At the MVS level, Ti2Ta2NbWCo2 in P-4m2 (1 + 1 superlattice) shows a near-Fermi-level density of states (DOS, window half-width ≈ 0.4 eV) of 0.816 states/eV per atom.
At the OFR2 level, Ba1 Nb1 O6 Ru1 Sr1 in No. 216 (superlattice with 1/1 periodicity) shows a near-Fermi-level density of states (DOS, window half-width ≈ 0.4 eV) of 0.311 states/eV per atom, a spin polarization around the Fermi energy of -55.85 % and a maximum local spin moment of 0.756 μB.
According to r²SCAN, HfInN2 in P4/mmm (1 + 1 superlattice) has a near-Fermi-level density of states (DOS, window half-width ≈ 0.4 eV) of 0.266 states/eV per atom.
According to LDA, the Co-Pd-Ni compound Co2PdNi3 in No. 156 has a near-Fermi-level density of states (DOS, window half-width ≈ 0.4 eV) of 1.338 states/eV per atom, a spin polarization around the Fermi energy of -61.74 % and a maximum local spin moment of 1.698 μB.
At the HSE06 level, the titanium sulfide Ti3S in No. 63 shows a near-Fermi-level density of states (DOS, window half-width ≈ 0.4 eV) of 0.472 states/eV per atom.
At the HSE06+D3(BJ) level, the zirconium tungsten selenide ZrWSe4 in No. 8 shows a near-Fermi-level density of states (DOS, window half-width ≈ 0.4 eV) of 0.324 states/eV per atom.
At the r2SCAN+SOC level, B1 C1 Co2 Dy1 in No. 107 shows a near-Fermi-level density of states (DOS, window half-width ≈ 0.4 eV) of 0.573 states/eV per atom, a maximum local spin moment of 4.607 μB and a maximum absolute local orbital moment of 0.854 μB.
At the OFR2 level, Co1 Ni1 Pd1 Pt3 Si6 in No. 6 shows a near-Fermi-level density of states (DOS, window half-width ≈ 0.4 eV) of 0.166 states/eV per atom.